Simulation summary

H interstitial in low-density amorphous InGaZnO$_{4}$ (4.75 g/cm³), mean over samples; r²SCAN + transition-state theory (remark: a learned potential made the glass; the activation energy is too high, to judge by measurements); log₁₀ D$_{q}$ (cm² s⁻¹), q = +1, at 100 °C -19.6; log₁₀ D$_{q}$ (cm² s⁻¹), q = +1, at 200 °C -15.8; log₁₀ D$_{q}$ (cm² s⁻¹), q = +1, at 300 °C -13.4; log₁₀ D$_{q}$ (cm² s⁻¹), q = +1, at 400 °C -11.6